Calculated properties

bare Ru(0001) slab, reaction [C2H3O2]* + Hf(NMe2)4 → NMe2* + [C2H3O2]Hf(NMe2)3* (Hf(NMe2)4 = tetrakis(dimethylamido)hafnium) at a full inhibitor layer of acetic acid (bound by AcOH → C2H3O2* + ½ H2; 7.6 per nm²), less one molecule per cell,, 1.57 nm² surface unit cell | r²SCAN+rVV10 | r‡(Hf–O) for the reacting atoms: 2.12 Å | r‡(Hf–N) for the reacting atoms: 2.62 Å | r‡(N–Ru) for the reacting atoms: 2.87 Å
a-SiO₂ (4.1 OH/nm²), reaction [C2H3O2]* + HfCp(NMe2)3 → NMe2* + [C2H3O2]Hf(C5H5)(NMe2)2 (HfCp(NMe2)3 = (cyclopentadienyl)tris(dimethylamido)hafnium) at a full inhibitor layer of acetic acid (bound by AcOH + OH* → C2H3O2* + H2O; 3.4 per nm²), less one molecule per cell,, 1.45 nm² surface unit cell | r²SCAN+rVV10 (remark: an unconfirmed saddle; one patch of a glass that a learned potential made; the slab has a lower form) | r‡(Hf–O) for the reacting atoms: 3.92 Å | r‡(N–Si) for the reacting atoms: 2.61 Å | r‡(Hf–N) for the reacting atoms: 2.17 Å | r‡(O–Si) for the reacting atoms: 1.67 Å
a-HfO₂ (6.7 OH/nm²), reaction [CH3O3S]* + HfCl4 → Cl* + [CH3O3S]HfCl3* at a full inhibitor layer of methanesulfonic acid (bound by MeSO3H + OH* → CH3SO3* + H2O; 4.2 per nm²), less one molecule per cell,, 1.19 nm² surface unit cell | r²SCAN+rVV10 (remark: one patch of a glass that a learned potential made; other bonds change too; the reference layer relaxed to a lower form) | min of the two reacting Hf-O distances at the TS: 2.18 Å | TS Hf···O distance, longer reacting contact: 3.90 Å | min of the two reacting Cl-Hf distances at the TS: 2.43 Å | TS Cl···Hf distance, longer reacting contact: 2.89 Å
bare W(110) slab, reaction [CH2O]* + Hf(NEtMe)4 → NEtMe* + [CH2O]Hf(NEtMe)3* (Hf(NEtMe)4 = tetrakis(ethylmethylamido)hafnium) at a full inhibitor layer of trimethoxy(propyl)silane (bound by Si(nPr)(OMe)3 → SiC5H13O2* + CH2O* + ½ H2; 2.0 per nm²), 1.48 nm² surface unit cell | r²SCAN+rVV10 (remark: other bonds change too) | r‡(Hf–O) for the reacting atoms: 2.16 Å | r‡(Hf–N) for the reacting atoms: 2.81 Å | r‡(N–W) for the reacting atoms: 2.49 Å
non-crystalline Si₃N₄ with 4.3 surface NH₂ and 4.3 surface NH per square nanometer, reaction [C2F3O2]* + HfCp(NMe2)3 → NMe2* + [C2F3O2]Hf(C5H5)(NMe2)2 (HfCp(NMe2)3 = (cyclopentadienyl)tris(dimethylamido)hafnium) at a full inhibitor layer of CF3COOH (bound by CF3COOH + NH2* → C2O2F3* + NH3; 3.4 per nm²), less one molecule per cell,, 1.16 nm² surface unit cell | r²SCAN+rVV10 (remark: an unconfirmed saddle; one patch of a glass that a learned potential made; the slab has a lower form) | r‡(Hf–O) for the reacting atoms: 4.17 Å | r‡(N–Si) for the reacting atoms: 2.83 Å | r‡(Hf–N) for the reacting atoms: 2.18 Å | r‡(O–Si) for the reacting atoms: 1.80 Å
bare Cu(111), reaction Hf(OiPr)4 → Hf(OiPr)3* + OiPr* (Hf(OiPr)4 = tetraisopropoxohafnium) at a full inhibitor layer of acetylacetone (enol) (bound by Hacac → C5H7O2* + ½ H2; 2.7 per nm²), 1.48 nm² cell | r²SCAN+rVV10 (remark: an unconfirmed saddle; the inhibitors move aside, over an unknown barrier) | r‡(Hf–O) for the reacting atoms: 3.21 Å | r‡(O–Cu) for the reacting atoms: 1.97 Å